DFT results

When ScSiO in No. 166 is calculated with DFT-PBEsol (remark: without LO-TO splitting), the highest phonon wavenumber at q = 0 (without LO–TO splitting) is 479 cm⁻¹. We ran SevenNet-0 (machine-learned potential) on Ni3FeMn4 in No. 47 (remark: without LO-TO splitting) and found that its highest phonon wavenumber at q = 0 (without LO–TO splitting) is 270 cm⁻¹. When Ga2ZnCuSc4 in No. 166 is calculated with PET-OMat-S (machine-learned potential) (remark: without LO-TO splitting), the highest phonon wavenumber at q = 0 (without LO–TO splitting) is 230 cm⁻¹. When Al2Co5Mo in No. 166 is calculated with MACE-MPA-0 (machine-learned potential) (remark: without LO-TO splitting), the highest phonon wavenumber at q = 0 (without LO–TO splitting) is 304 cm⁻¹. We ran EAM (force field) on Ni3Pd3Pt2 in No. 47 (remark: without LO-TO splitting) and found that its highest phonon wavenumber at q = 0 (without LO–TO splitting) is 248 cm⁻¹. We ran MACE-MPA-0 (machine-learned potential) on Al2Mn3PdZr2 in No. 156 (remark: without LO-TO splitting) and found that its highest phonon wavenumber at q = 0 (without LO–TO splitting) is 322 cm⁻¹. When V6Ti2SiGe3 in No. 5 is calculated with MACE-MPA-0 (machine-learned potential) (remark: without LO-TO splitting), the highest phonon wavenumber at q = 0 (without LO–TO splitting) is 344 cm⁻¹. When NbHfZnC in No. 10 is calculated with MACE-MPA-0 (machine-learned potential) (remark: without LO-TO splitting), the highest phonon wavenumber at q = 0 (without LO–TO splitting) is 535 cm⁻¹.